Computed values

Within DFT (r2SCAN), an O atom (bonded to 1 W at 1.94 Å and 2 Zr at 2.13 to 2.18 Å; 3.2 Å from the defect's centre; 2.0 Å into the orthorhombic Hf0.5Zr0.5O2 from the electrode's outer plane that the polarization points towards) at interstitial N (in the electrode's outer plane that the polarization points towards) in a stack of o-phase Hf$_{0.5}$Zr$_{0.5}$O$_{2}$ with W(001) top and bottom electrodes and 6.0 added O per nm² (remark: one small model of the interface; the stack has a lower, rebuilt form; atoms move off their sites) is found to have a net atomic charge of O from Bader analysis of the ground state of -1.31 e and an electron accumulation on the atom upon its core ionization, counted over bands within approx. 1 eV of the Fermi level of -0.01. An O atom (in a molecule with no bond to the surface; bonded to P; accepting 2 H bonds from O) of intact adsorbed PO(OMe)3 on α-cristobalite SiO2(101) with 4.9 single silanols per nm² (coverage 0.61 per nm²) was studied in r2SCAN on r2SCAN+rVV10 geometries, where its Bader atomic charge q(O) in the electronic ground state equals -1.49 e, its Bader charge of O with the core hole (hole charge included) equals -0.83 e and its screening electrons gained by the adsorbate with the core hole (Bader count, which overstates charge transfer) equals 0.10. Within r2SCAN on r2SCAN+rVV10 geometries, a surface O atom (bonded to 3 In, and to In of the adsorbate; 0.4 Å below the adsorbate-free surface's top heavy atom) beside the adsorbed product of the step O-InMe2* + O3 → O-InMe(CH2-OOOH)* (earlier: InMe3 binds at O-H and loses Me as CH4) on hydroxyl-terminated bixbyite In$_{2}$O$_{3}$(111) with 3.4 bridging OH groups per square nanometer (adsorbed at a surface density of 0.56 × 10¹⁴ per cm²) (remark: the product may have lower forms) is found to have a Bader atomic charge q(O) in the electronic ground state of -1.29 e and a Bader charge of O with the core hole (hole charge included) of -0.82 e. Interstitial O next to interstitial O in hexagonal La2O3 [P-3m1] (charge -2, on the O site with 6 La at 2.73 Å, atom: O with 6 La at 2.50 to 2.62 Å and 8 O at 2.65 to 3.10 Å, part of the defect) was studied in DFT (r2SCAN), where its ground-state q$_{Bader}$(O) equals -1.34 e. Within DFT (r2SCAN), a Cl$_{\mathrm{O}}$-Mg$_{\mathrm{Zr}}$ pair in monoclinic zirconia [P2$_{1}$/c, #14] (O site (3 × Zr, 2.05–2.16 Å), q = +3) is found to have a q$_{Bader}$(O) for one atom 1.3 Å from the defect center of -0.95 e, a q$_{Bader}$(O) for one atom 1.7 Å from the defect center of -0.93 e, a q$_{Bader}$(O) for one atom 2.4 Å from the defect center of -1.42 e, a mean QTAIM charge q(O) of 2 atoms 2.7 Å from the centre of the defect of -1.38 e, a q$_{Bader}$(O) for one atom 2.8 Å from the defect center of -1.38 e and a q$_{Bader}$(Zr) for one atom 3.0 Å from the defect center of 2.61 e. A surface O atom (bonded to 2 Hf, and to W of the adsorbate; 0.2 Å below the adsorbate-free surface's top heavy atom) beside reacted WF6 (split into F5H2NW (with NH2 from the slab, on Hf and O) and F (on Hf)) on aminated m-HfO$_{2}$(001) surface with bridging NH$_{2}$ and bridging OH coverages of 3.8 and 3.8 nm⁻², respectively (adsorbed at a surface density of 0.95 × 10¹⁴ per cm²) was studied in r2SCAN on r2SCAN+rVV10 geometries (remark: the surface is metastable, as it has a lower form; other products may be lower), where its Bader atomic charge q(O) in the electronic ground state equals -1.20 e and its Bader charge of O with the core hole (hole charge included) equals -0.76 e. Within DFT (r2SCAN), a N$_{\mathrm{O}}$-S$_{\mathrm{O}}$ pair in beta-gallium oxide [C2/m, #12] (charge +3, on the O site with 3 Ga at 1.84 to 1.94 Å, atom: O with 1 S at 1.66 Å and 2 Ga at 1.93 to 2.26 Å, 1.7 Å from the defect) is found to have a ground-state q$_{Bader}$(O) of -1.22 e and a Bader charge difference Δq of O (defective minus pristine crystal) of 0.08 e. A F$_{\mathrm{O}}$-La$_{\mathrm{Zr}}$ pair in ordered Hf$_{0.5}$Zr$_{0.5}$O$_{2}$ [Pc, #7] (polar orthorhombic phase, alternating Hf/Zr (001) layers, charge state 0, O site coordinated by 2 Zr (2.04–2.16 Å) and 1 Hf (2.13 Å)) was studied in DFT (r2SCAN), where its q$_{Bader}$(O) for one atom 3.1 Å from the defect center equals -1.34 e, its q$_{Bader}$(O) for one atom 3.2 Å from the defect center equals -1.34 e, its q$_{Bader}$(O) for one atom 3.3 Å from the defect center equals -1.33 e, its q$_{Bader}$(O) for one atom 3.4 Å from the defect center equals -1.33 e, its q$_{Bader}$(O) for one atom 3.5 Å from the defect center equals -1.33 e and its q$_{Bader}$(O) for one atom 4.7 Å from the defect center equals -1.34 e. Within DFT (r2SCAN), a C$_{\mathrm{Al}}$-La$_{\mathrm{Al}}$ pair in alpha-alumina [R-3c, #167] (q = +1) is found to have a q$_{Bader}$(O) for one atom 3.0 Å from the defect center of -1.63 e, a q$_{Bader}$(Al) for one atom 3.1 Å from the defect center of 2.51 e, a mean QTAIM charge q(O) of 2 atoms 3.2 Å from the centre of the defect of -1.65 e, a q$_{Bader}$(O) for one atom 3.5 Å from the defect center of -1.66 e, a q$_{Bader}$(O) for one atom 3.6 Å from the defect center of -1.59 e and a q$_{Bader}$(O) for one atom 3.7 Å from the defect center of -1.67 e. Within DFT (r2SCAN), an O atom (bonded to 2 Hf at 2.01 to 2.04 Å and 1 Ti at 2.14 Å; 3.0 Å from the defect's centre; 2.1 Å into the monoclinic HfO2(010) from the electrode's outer plane) at Al on Hf's site (3.3 Å into the monoclinic HfO2(010) from the electrode's outer plane) in a stack of TiN(001)/m-HfO$_{2}$(010)/TiN(001) stack (remark: one small model of the interface; the stack has a lower, rebuilt form) is found to have a net atomic charge of O from Bader analysis of the ground state of -1.33 e and an electron accumulation on the atom upon its core ionization, counted over bands within approx. 1 eV of the Fermi level of -0.01. Ti on Hf's site next to interstitial H in HfSiO4 [I41/amd] (charge +1, atom: O with 1 H at 0.99 Å, 1 Si at 1.71 Å, 1 Ti at 2.30 Å and 1 Hf at 2.46 Å, 1.0 Å from the defect) was studied in DFT (r2SCAN), where its ground-state q$_{Bader}$(O) equals -1.46 e and its Bader charge difference Δq of O (defective minus pristine crystal) equals 0.02 e.